- tetragonal Ca4YSe5 (space group I4/mmm): DFT-r2SCAN lattice constant a 4.156 Å, lattice constant c 29.51 Å
- Sc8GeAs5 (space group I-4), neutral Sc vacancy (site 2 of 2), 28-atom cell: DFT-r2SCAN density of states within about 0.4 eV of the Fermi level 0.748 states/eV per atom
- Mg12Zn2InGa3 (space group P-6): DFT-r2SCAN density of states within about 0.4 eV of the Fermi level 0.359 states/eV per atom, energy of mixing from Mg6ZnGa2 and Mg6ZnIn2 in the P-62m structure 1.451 meV/atom
- (1 1 0) cubic K2MnH6 surface (space group Fm-3m), 11.4 Å film: DFT-PBEsol surface energy 0.20 J/m²